{"compound": "Y2RuNi", "space_group": "P4/mmm", "system": "La substituting for Y, 1 in 16", "method": "DFT-PBEsol", "substitution energy [eV]": 0.47}
{"compound": "HgTe", "space_group": "P3221", "system": "As substituting for Hg, 1 in 12", "method": "rVV10", "remark": "doubtful: it includes the strain energy of another functional's geometry", "substitution energy [eV]": 0.77}
{"compound": "SrRhAl4Si2", "space_group": "P4/mmm, No. 123", "system": "Tl_Al, site fraction 1/16", "method": "DFT-PBEsol", "substitution energy [eV]": 1.52}
{"compound": "Hf2Nb2VC5", "space_group": "R3m, No. 160", "system": "Mo_V, site fraction 1/4", "method": "DFT-PBEsol", "substitution energy [eV]": 0.60}
{"compound": "half-Heusler HfRhAs", "space_group": "F-43m", "system": "Sc substituting for Hf, 1 in 8", "method": "DFT-PBEsol", "substitution energy [eV]": 0.11}
{"compound": "RbNa2Au3Bi2", "space_group": "R-3m", "system": "Ba substituting for Rb, 1 in 4", "method": "DFT-HSE06", "remark": "doubtful: it includes the strain energy of another functional's geometry", "substitution energy [eV]": -0.82}
{"compound": "Pd2AuCu3", "space_group": "P4/mmm, No. 123", "system": "Pt_Pd, site fraction 1/8", "method": "DFT-r2SCAN", "substitution energy [eV]": -0.06}
{"compound": "Ga4NP2As", "space_group": "P-4m2, No. 115", "system": "Sn_P, site fraction 1/8", "method": "PET-OMat-S+D3(BJ) (machine-learned potential)", "substitution energy [eV]": 2.24}
{"compound": "MoAl5", "space_group": "R-3c", "system": "Cu substituting for Mo, 1 in 8", "method": "MACE-MPA-0 (machine-learned potential)", "substitution energy [eV]": 2.03}
{"compound": "Y5Ge3", "space_group": "P6_3/mcm, No. 193", "system": "Ca_Y (8-fold site), site fraction 1/20", "method": "optB88-vdW", "remark": "doubtful: it includes the strain energy of another functional's geometry", "substitution energy [eV]": 0.26}
{"compound": "Ta6CrRu", "space_group": "I4/mmm, No. 139", "system": "Fe_Ru, site fraction 1/4", "method": "mBEEF", "remark": "doubtful: it includes the strain energy of another functional's geometry", "substitution energy [eV]": 1.19}
{"compound": "Cs3YF6", "space_group": "P-1", "system": "Se substituting for F (site 1 of 3), 1 in 18", "method": "MS-PBEl", "remark": "doubtful: it includes the strain energy of another functional's geometry", "substitution energy [eV]": 4.83}
{"compound": "Pd3Te4", "space_group": "I41/amd", "system": "Ni substituting for Pd (4-fold site), 1 in 12", "method": "PET-OMat-S (machine-learned potential)", "substitution energy [eV]": 0.48}
{"compound": "La6Ir2CoAu", "space_group": "R3", "system": "Pd substituting for Au, 1 in 4", "method": "AM05", "remark": "doubtful: it includes the strain energy of another functional's geometry", "substitution energy [eV]": -0.10}
{"compound": "WMo3Se4Te4", "space_group": "Pmm2", "system": "Ta substituting for Mo (site 3 of 3), 1 in 6", "method": "r2SCAN+rVV10", "substitution energy [eV]": -0.19}
{"compound": "Sc3Au2Ga4", "space_group": "C2/m, No. 12", "system": "Si_Ga (next to 1 Au and 2 Ga), site fraction 1/16", "method": "DFT (LDA)", "remark": "doubtful: it includes the strain energy of another functional's geometry", "substitution energy [eV]": 0.03}
{"compound": "Cs3MnH5", "space_group": "I4/mcm, No. 140", "system": "Rb_Cs (8-fold site), site fraction 1/12", "method": "PET-OMat-S+D3(BJ) (machine-learned potential)", "substitution energy [eV]": 0.06}
{"compound": "In5Ga2Sb7", "space_group": "I-4m2", "system": "Si substituting for Sb (site 3 of 4), 1 in 14", "method": "r2SCAN+SOC", "remark": "doubtful: it includes the strain energy of another functional's geometry", "substitution energy [eV]": 1.18}
{"compound": "Zr3O", "space_group": "P6_322, No. 182", "system": "Co_Zr, site fraction 1/18", "method": "DFT-HSE06", "substitution energy [eV]": 1.29}
{"compound": "Sc2SbBi", "space_group": "P63/mmc", "system": "Y substituting for Sc, 1 in 16", "method": "DFT-PBEsol", "substitution energy [eV]": -0.25}
{"compound": "Rh2Al5", "space_group": "P6_3/mmc, No. 194", "system": "Zn_Al (next to 8 Al and 4 Rh), site fraction 1/20", "method": "SevenNet-0 (machine-learned potential)", "substitution energy [eV]": 0.42}
{"compound": "Cs2NbBr2I4", "space_group": "I4/mmm, No. 139", "system": "Fe_Nb, site fraction 1/4", "method": "PET-OMat-S (machine-learned potential)", "substitution energy [eV]": 1.86}
{"compound": "Al6 C3 N2", "space_group": "R3̄m, rhombohedral", "system": "Bi substitutional on Al (next to 3 C), 1 in every 18 substituted", "method": "PET-OMat-S (machine-learned potential)", "substitution energy [eV]": 5.26}
{"compound": "Na2PtTe2", "space_group": "Cmc2_1, No. 36", "system": "I_Te (5-fold site), site fraction 1/12", "method": "DFT-HSE06", "remark": "doubtful: it includes the strain energy of another functional's geometry", "substitution energy [eV]": 0.95}